DFT results

- Ni₅Pd (space group P-6m2): OFR2 ΔHf 0.10 eV per atom
- Lu4Se5S (space group Pm): TPSS (remark: doubtful: it includes the strain energy of another functional's geometry) ΔHf -1.97 eV per atom
- Ni4SiAs3 (space group P-6m2): DFT (PBEsol) ΔHf -0.37 eV per atom
- BaO₆Pd₂Ra₃ (space group C2): r2SCAN+rVV10 ΔHf -2.14 eV per atom
- AgNa₂O₂Rb (space group Pnnm): r2SCAN meta-GGA ΔHf -1.10 eV per atom
- LaRbS₂ (space group R3m): PET-MAD-S 1.6 (machine-learned potential) ΔHf -2.21 eV per atom
- Al₂S₂Se₂Sr (space group Cccm): PET-MAD-S 1.6+D3(BJ) (machine-learned potential) ΔHf -1.63 eV per atom
- As₃Mg₂PSi₂ (space group C2): DFT (PBEsol) ΔHf -0.32 eV per atom